Calculated properties

BaLa₂O₆Zr [P2₁/c] by MACE-MPA-0 (machine-learned potential) -> shear modulus (Hill average) 39.12 GPa, Young's modulus (Hill average) 102.0 GPa, Poisson's ratio (Hill average) 0.304, longitudinal speed of sound in a polycrystal 4.920 km/s, transverse speed of sound in a polycrystal 2.613 km/s, elastic Debye temperature 335.1 K
BeCl₂ [P-3m1], nanosheet, 3-layer slab by r2SCAN+D4 -> cleavage energy 0.18 J/m²